Computed values

* Sr2MgRh4As3 [C222], Sn substituting for As (4-fold site), 1 in 9: PBEsol average DOS within approximately ±0.4 eV of the Fermi level 0.469 states/eV per atom
* CaHgBr₂ [#166], (112̄0) face, film thickness 6.2 Å: PET-OMat-S (machine-learned potential) surface energy σ 0.18 J/m^2
* FeNiSe₄ [#12]: LDA average DOS within approximately ±0.2 eV of the Fermi level 0.783 states/eV per atom, spin polarization near E_F -42.08 %, largest local magnetic moment (spin contribution) 1.216 Bohr magnetons
* Ba₄Sr₂Ca₃ [#12], (010) face, film thickness 4.7 Å: HSE06 calculated bandgap 0.00 eV
* Fe₃Co₇Pd₂ [#47], neutral Pd-on-Fe antisite (next to 8 Co and 4 Fe), periodic cell with 36 atoms: r2SCAN+rVV10 average DOS within approximately ±0.4 eV of the Fermi level 0.725 states/eV per atom, spin polarization near E_F -64.17 %, total magnetic moment per cell 64.26 Bohr magnetons, largest local magnetic moment (spin contribution) 3.143 Bohr magnetons
* Sr₂Zn₃Ga₄Ge [#115], neutral Ge-on-Zn antisite (5-fold site), 30-atom cell, μ_i = μ_i(pure element): PBEsol energy of formation -0.13 eV
* ordered In₀.₈Ga₀.₂P₀.₈As₀.₂ [#44], (100) face, film thickness 6.2 Å: HSE06 mean NN distance 2.500 angstrom, geometric slab thickness excluding atomic radii 4.816 angstrom, smallest interatomic separation 2.368 angstrom
* La8Sb3As2S3 [C2/m]: r2SCAN formation energy -1.92 eV atom⁻¹
* Sr₃Ca₂Al₅Sn [#187]: WC average DOS within approximately ±0.4 eV of the Fermi level 0.452 states/eV per atom
* Pd5S2 [C2/c], (001) surface, 13.4 Å film: N12 (remark: doubtful: it includes the strain energy of another functional's geometry) surface energy σ 0.87 J/m^2
* SrInAlGe₂ [#156], Al-site Tl, 1-in-9 replacement: r2SCAN cell parameter a 4.390 angstrom, lattice parameter c 7.572 angstrom, average of the 4 shortest interatomic distances from the doping site 2.876 angstrom, relative change in volume per atom 0.991 %
* Nb₂SnC [#63]: PBEsol average DOS within approximately ±0.4 eV of the Fermi level 0.482 states/eV per atom
* Sc₂CuAg₃Al₆ [#187]: PET-OMAD-S (machine-learned potential) Debye temperature from elastic constants 417.4 K
* Np₂Rh₂In [#127], (100) face, film thickness 3.7 Å: PBEsol E_vac − E_F 3.14 eV
* W2Cr [Cmcm], (001) surface, 4.3 Å film: MS-PBEl average DOS within approximately ±0.2 eV of the Fermi level 1.076 states/eV per atom
* CoNi3Pt4Se16 [P1]: r2SCAN average DOS within approximately ±0.4 eV of the Fermi level 0.299 states/eV per atom
* Sc₃CoAu₂ [#123], Au-site Zn, x_Zn = 12.5%: PBEsol cell parameter a 3.222 angstrom, lattice parameter c 10.05 angstrom, average of the 14 shortest interatomic distances from the doping site 3.045 angstrom, relative change in volume per atom -0.560 %
* In₄GaAlAs₆ [#21]: MS-PBEl calculated width of the largest electronic gap close to E_F 0.300 eV, calculated energy of the lowest unoccupied state relative to the highest occupied state 0.300 eV
* CaZrIr2Al [I-4m2], (100) surface, 6.3 Å film: r2SCAN (remark: doubtful) average DOS within approximately ±0.2 eV of the Fermi level 0.531 states/eV per atom
* tau-MnAl, Mn-site Sb, 1-in-16 replacement: PET-OMat-S (machine-learned potential) substitutional energy 2.41 eV
* ordered Hf₀.₅Ti₀.₅SSe [#10]: rVV10 bulk elastic modulus 38 GPa
* Zr4AuGa [P4/mcc], (101) surface, 4.2 Å film: HSE06 (remark: doubtful: it includes the strain energy of another functional's geometry) surface energy σ 1.69 J/m^2
* CoPd₂Ge₇Sb [#1]: PET-OMat-S (machine-learned potential) formation energy -0.08 eV atom⁻¹
* Sc7NiCl12 [R-3]: PBEsol0 largest local magnetic moment (spin contribution) 0.659 Bohr magnetons